Computed values

| compound | symmetry | case | method | remark | result |
|---|---|---|---|---|---|
| CH₃C(C)C(ads) on Ru(0001) | - | - | RPBE//rev-vdW-DF2 | the same calculation in rev-vdW-DF2 missed its lab check | formation energy (against CH4(g) and H2(g)) 4.91 eV |
| BH2 adsorbed on Mo(110) precovered with 1.7 (CH3)3CN per nm² | - | 1.75 nm² cell | RPBE//rev-vdW-DF2 | the same calculation in rev-vdW-DF2 missed its lab check on clean surfaces | formation energy (against BH3(g) and H2(g)) -2.12 eV |
| CH adsorbed on the Rh(111) surface precovered with 7.9 × 10^14 O atoms/cm² | - | 1.01 nm² cell | rev-vdW-DF2 | this method missed its lab check on clean surfaces; the layer rearranges into a higher form than its reference, and a lower one may exist; the search may have missed a lower arrangement of the layer | formation energy (against CH4(g) and H2(g)) 1.44 eV; change in adsorption energy from the clean surface (positive if weaker) 0.85 eV |
| MoP | #187 | neutral P-site vacancy (VP), rich limits set by the pure elements or spontaneous vacancies, ignoring other compounds | optB86b-vdW on r2SCAN geometries | not checked against measurements | formation energy (Mo-rich) 1.76 eV; formation energy (P-rich) 3.13 eV |